| Compound | Symmetry | Functional | Result |
|---|---|---|---|
| Co3MgRh4 | Im-3m, cubic | r2SCAN | largest local moment 2.35 μB; saturation magnetic polarisation J_s 1.12 T; magnitude of the spin polarization at the Fermi level 73 %; magnetic energy difference ΔE = E_other − E_FM (lowest-energy other order) 173 meV per magnetic atom |
| CsSrMn2Sb4 | P4mm | r2SCAN | net magnetic moment μ 0.00 μ_B/atom |